DFT results

With DFT-PBEsol, we obtain for the RP-type layered perovskite Ca3Hf2O7 ((001) film at -2% biaxial strain, space group Cmc21, the ideal Ruddlesden-Popper cell's axes a ≤ b) (remark: not checked against measurements) a mean polar off-centring of hafnium along the a axis of 0.028 angstrom, a polar displacement parallel to b averaged over hafnium sites of 0.028 angstrom, an average c-axis polar displacement of hafnium atoms of 0.000 angstrom and a formal-charge ionic polarization of 11.6 μC/cm².